Simulation summary

Formula	Symmetry	Functional	Remark	Magnetization M [μB/atom]
triclinic Sr₁₆Bi₈AuSc₇O₄₈	P1̄, no. 2	r2SCANh	-	0.00
rhombohedral RhAg₁₂Au₇Zn₈	R3m, no. 160	DFT (r2SCAN)	-	0.00
orthorhombic Co₂Ge₃TaO₁₂	Cmm2, no. 35	r2SCAN+U	-	0.00
tetragonal Ca₃₉RuO₄₀	P4/m, no. 83	DFT (r2SCAN)	-	0.00
tetragonal La₄CuSb₄	P4₂/nmc, no. 137	DFT (r2SCAN)	-	0.00
monoclinic YFeGe₂	P2₁/m, no. 11	DFT (r2SCAN)	-	0.00
hexagonal NaMgSnPS	P6₃mc, no. 186	r2SCAN+rVV10	-	0.00
monoclinic KCr₁₅S₂₄	P2, no. 3	DFT (r2SCAN)	the magnetic order is undecided	0.93
KTi2Mo7S18	P-6m2	DFT (r2SCAN)	the magnetic order is undecided	0.03
cubic Pr₄NiSb₄	P4̄3m, no. 215	DFT (r2SCAN)	4f moments left out	0.00
rhombohedral ScIrMo₃O₁₂	R3̄, no. 148	r2SCAN+U	-	0.00
triclinic Ti₂Sb₃S₄	P1̄, no. 2	r2SCAN+D4	-	0.00